Computed values

formula  space group  case  lab value  method  remark  result
Ca4Mg2Sb3As  Cm  on the lattice of Sr4Mg2Sb3As  -  PBEsol  doubtful  mean electronic relative permittivity 10.27; long-wavelength refractive index (mean over directions) 3.204
CdIn2GeO6  R-3  -  -  PBEsol  doubtful  mean electronic relative permittivity 5.065; long-wavelength refractive index (mean over directions) 2.251
CsAuZnSe2  Cmme  +3.38% shear strain between [001] and [100]  -  r²SCAN+D4  -  mean electronic relative permittivity 5.325; long-wavelength refractive index (mean over directions) 2.308
tetragonal ordered Mg₀.₄Cd₀.₆Te  I-4m2  +1.6% uniaxial deformation along [100]  -  PBEsol  doubtful  mean electronic relative permittivity 7.326; long-wavelength refractive index (mean over directions) 2.707
triclinic SiO₂  P1  -  SiO2 (amorphous): electronic permittivity = 2.13, refractive index = 1.46 (infrared)  r2SCAN  -  mean electronic relative permittivity 1.976; long-wavelength refractive index (mean over directions) 1.406
monoclinic InAl₂P₂Sb  Cm  -  -  PBEsol  doubtful  mean electronic relative permittivity 10.71; mean lattice thermal conductivity at 300 K 18.59 W/(m K); mean lattice thermal conductivity at 300 K with a single isotope of each element 18.70 W/(m K); long-wavelength refractive index (mean over directions) 3.273
monoclinic Ba₄Tl₃InSb₄  Cm  -  -  PBEsol  doubtful  mean electronic relative permittivity 14.99; long-wavelength refractive index (mean over directions) 3.871
trigonal YHgO₆I  P312  fixed AcHgO₆I cell  -  PBEsol  doubtful  mean electronic relative permittivity 4.662; long-wavelength refractive index (mean over directions) 2.159